DFT results

1. Ge2BiGaSe5 (Cm): r²SCAN lowest zone-centre optic mode frequency (negative when imaginary) -134.8 1/cm